When an O vacancy with added S near the interface of amorphous SiO₂ on monolayer MoS₂ (1.8 Å into the amorphous SiO2 from interface 1) is calculated with HSE06+D3(BJ) (remark: one site in one model; shallow levels aren't counted), the stable charge state across the band gap of monolayer MoS₂ is 0.00 e.
We ran HISS on interstitial H near the interface of amorphous Al2O3 on monolayer MoS2 (2.4 Å into the amorphous Al2O3 from interface 1, bonded to 1 O at charge +1, bonded to 1 H at charge -1) (remark: one site in one model; shallow levels aren't counted; its depth differs with its charge) and found that its stable charge state across the band gap of monolayer MoS₂ is 1 e.